## clausthalite (PbSe), [111] axis strained uniaxially by -3%
DFT (LDA) results
energy relative to the unstrained cell: 3.493 meV/atom
uniaxial stress, positive in tension: -1.432 GPa

## C14 Laves phase TiFe2 in P63/mmc, -2.4% biaxial strain in the (0001) plane, other dimensions held
EAM (force field) results
energy relative to the unstrained cell: 21.45 meV/atom
mean in-plane stress, positive in tension: -11.30 GPa

## BiSbTe3 in P2/m, +3% uniaxial strain along [010], other dimensions held
PBE+D3(BJ) results
remark: doubtful
energy relative to the unstrained cell: 6.183 meV/atom

## tetragonal Ba2 O6 Sc1 Ta1 in P4/mmm, biaxial ε∥ = -2.4%, (001) plane
DFT (PBE) results
energy relative to the unstrained cell: 19.21 meV/atom
mean in-plane stress, positive in tension: -9.148 GPa